Computed values

1. Hf substituting for one Cu atom at a depth of 1.8 Å in Cu(100): rev-vdW-DF2 height of Hf above the clean surface's top atoms -1.62 Å, displacement of Hf from the lattice site 0.13 Å, distance from Hf to the nearest Cu 2.59 Å, Bader charge of Hf 1.36 e, largest displacement of a host atom 0.23 Å
2. Hf in place of one Ni atom 4.4 Å below the Ni-terminated δ-Ni2Si(100) surface, axes b < a < c: rev-vdW-DF2 height of Hf above the clean surface's top atoms -4.14 Å, displacement of Hf from the lattice site 0.26 Å, distance from Hf to the nearest Ni 2.58 Å, distance from Hf to the nearest Si 2.63 Å, Bader charge of Hf 1.41 e, largest displacement of a host atom 0.51 Å
3. substitutional Hf at a top-layer Si site of the Si-terminated PtSi(011) surface, shortest axis b, longest axis c: rev-vdW-DF2 height of Hf above the clean surface's top atoms 0.27 Å, displacement of Hf from the lattice site 0.28 Å, distance from Hf to the nearest Pt 2.63 Å, distance from Hf to the nearest Si 2.93 Å, Bader charge of Hf 1.48 e, largest displacement of a host atom 0.06 Å
4. MnP-type RhSi(011) slab in which one Rh atom 0.5 Å below the Si-terminated surface is replaced by Hf, shortest axis b, longest axis c: rev-vdW-DF2 height of Hf above the clean surface's top atoms 0.09 Å, displacement of Hf from the lattice site 0.67 Å, distance from Hf to the nearest Si 2.59 Å, distance from Hf to the nearest Rh 2.69 Å, Bader charge of Hf 1.36 e, largest displacement of a host atom 0.26 Å
5. substitutional Hf on one Si site 4.5 Å below the Si-terminated IrSi(011) surface, shortest axis b, longest axis c: rev-vdW-DF2 (remark: a whole plane shifted sideways, so it may depend on the slab's size) height of Hf above the clean surface's top atoms -4.53 Å, displacement of Hf from the lattice site 0.65 Å, distance from Hf to the nearest Ir 2.53 Å, distance from Hf to the nearest Si 2.93 Å, Bader charge of Hf 1.63 e, largest displacement of a host atom 0.72 Å
6. substitutional Hf at the Cu site 3.5 Å below the Al-terminated θ-CuAl₂(001) surface: rev-vdW-DF2 (remark: a host atom moved far off its site; metastable, as a structure with a displaced host atom lies lower) height of Hf above the clean surface's top atoms -3.00 Å, displacement of Hf from the lattice site 0.71 Å, distance from Hf to the nearest Al 2.69 Å, distance from Hf to the nearest Cu 2.87 Å, Bader charge of Hf 0.61 e, largest displacement of a host atom 1.38 Å
7. substitutional Hf on one Al site 2.8 Å below the Al-terminated RuAl(100) surface: rev-vdW-DF2 height of Hf above the clean surface's top atoms -2.82 Å, displacement of Hf from the lattice site 0.00 Å, distance from Hf to the nearest Ru 2.64 Å, distance from Hf to the nearest Al 2.92 Å, Bader charge of Hf 1.43 e, largest displacement of a host atom 0.11 Å